Crystal & Space group & System & Functional & Result \\
\hline
ordered HgGeAs0.5P1.5 & C2, #5 & - & DFT (r2SCAN) & net spin moment 0.00 μB per atom \\
ordered Mg0.8Cd0.2Se & I-4, #82 & temperature: 300 & DFT (r2SCAN) & lattice thermal conductivity along [001] at room temperature obtained by solving the BTE with r2SCAN force constants 7.30 W/m·K \\
Mg2HgTe3 & Imm2, #44 & temperature: 600, bands: hse06, carriers: electrons, doping: 19 & AMSET without the carriers' screening of phonons (r²SCAN's bands fitted to HSE06's, with spin-orbit coupling) & AMSET thermopower at n = 10¹⁹ cm⁻³ and T = 600 K -171 μV/K; AMSET-calculated power factor (PF) at 600 K, maximised over electron concentration 3.1 μW/(cm K²); (S²σ)_max along the best-performing axis (n-type, T = 600 K, AMSET) 4.2 μW/(cm K²); thermoelectric power factor (PF) anisotropy ratio, best/worst axis, with electron doping optimised for the best axis (AMSET, T = 600 K) 1.9; maximum figure of merit zT under electron doping at 600 K using an assumed lattice thermal conductivity 0.16 \\
ilmenite-type manganese metagermanate & R-3, #148 & - & r²SCAN with the gap of HSE06, with independent particles & extinction coefficient k of the film at 248 nm 0.18; thin-film refractive index (n) at λ = 248 nm 2.31 \\